DFT results

r2SCAN, against HSE06's band edges run on YSc3O6 (space group Ia-3), cobalt-on-scandium substitution finished: E_C − E_D = 4.19 eV, acceptor ionisation energy (E_A − E_V) = 2.22 eV, depth of the deepest CTL from the closest band edge = 2.22 eV